OH-terminated anatase TiO$_2$(001) (4.7 terminal OH nm⁻²), surface Ti atom (bonded to 5 O, and to F of the adsorbate; 1.7 Å below the adsorbate-free surface's top heavy atom; Ti-O 1.89 to 2.03 Å, Ti-adsorbate F 2.07 Å) beside intact adsorbed MoF6, θ = 0.78 nm⁻²; r2SCAN ΔSCF on r2SCAN+rVV10 geometries (remark: its lab check passed, but had no case like this; the real surface's full reconstruction is left out; its calibration, in a metal, may not carry over; at best metastable, as a reacted form is lower; less sure for a transition metal in a compound); binding energy E$_b$ of the titanium 2p3/2 level with respect to the vacuum level of the surface without adsorbates (calibrated to one measured line) 463.81 eV